DFT results

According to DFT-HSE06, Hf2TiAl (P4/mmm) (remark: doubtful: it includes the strain energy of another functional's geometry) has a ΔH_f of -0.2 eV per atom. According to WC, GaAl2As3 (C222_1) has a calculated band gap of 1.4 eV. According to PET-OMat-S+D3(BJ) (machine-learned potential), Sb4Se3 (Pnma) (remark: doubtful: it relaxed to a cell whose proportions differ from the given one's by over 8%) has a softest optical mode frequency at q = 0 (negative if unstable) of 24.94 1/cm. According to DFT-PBEsol, HfTaCN (Pmma) has a λ_e-ph of 0.487 and a 300 K electron mean free path of 6.334 nm. According to DFT-PBEsol, Sr4SSe3 (Pmmm) has a static dielectric constant κ of 12. At the HISS level, Sc2SnSe4 (C2/m) shows an atomic volume of 27 Å3/atom. At the PBEsol+DMFT level, HfRuIrAl (F-43m) (-1% uniaxial strain along [111]) shows a maximum PM-phase persistent d-shell moment of 0.017 Bohr magnetons and a largest instantaneous d-shell magnetic moment of 1.404 Bohr magnetons. At the LAK level, SrHg2Si2 (I4/mmm) (remark: doubtful: it includes the strain energy of another functional's geometry) shows a ΔH_f of 0.3 eV per atom. According to r2SCAN+D3(BJ), Nb3Te2 (I4/mmm) ((001) in-plane biaxial strain of -1%) has a strain component in the direction normal to (001) of 0.686 %. According to DFT-PBEsol, Sr3PdAl3Ge2 (P-62m) (keeping the Ca3PdAl3Ge2 lattice) has a phonon-limited in-plane resistivity ρ_ab at 300 K of 32.17 μΩ·cm, a phonon resistivity ρ_ph parallel to c at T = 300 K of 95.72 μΩ·cm, a λ_e-ph of 0.310 and a 300 K electron mean free path of 7.785 nm. At the DFT-r2SCAN level, MgTiAu2Si2 (P-6m2) shows an electronic density of states near the Fermi level (within about 0.2 eV) of 0.287 states/eV per atom, a spin polarization ratio near the Fermi energy of 39.91 % and a highest spin magnetic moment among all atomic sites of 0.304 Bohr magnetons. At the rev-vdW-DF2 level, NbReMo2Se8 (Pmm2) (+3% (010) biaxial strain, out-of-plane dimension fixed) shows an electronic density of states near the Fermi level (within about 0.4 eV) of 0.444 states/eV per atom. According to DFT-PBEsol, MnPtBr6 (R-3) has a ΔH_f of -0.5 eV per atom. At the r2SCAN+rVV10 level, 1T-VSe2 (sheared by +4.5% between the [1-100] and [11-20] axes) shows an electronic density of states near the Fermi level (within about 0.2 eV) of 0.409 states/eV per atom, an average v_F of 2.424 10⁵ m/s, a spin polarization ratio near the Fermi energy of 76.14 %, a highest spin magnetic moment among all atomic sites of 1.324 Bohr magnetons, an elastic strain energy of 0.832 meV atom⁻¹ and a τ_shear of 0.823 GPa. According to DFT (LDA), WMoGa (I4mm) (on the lattice of TaMoGa) has an electronic density of states near the Fermi level (within about 0.2 eV) of 0.836 states/eV per atom and an average v_F of 3.498 10⁵ m/s. According to DFT-PBEsol, CdGaSbS (R3m) (remark: without LO-TO splitting) has a top zone-centre optical mode of 302 1/cm.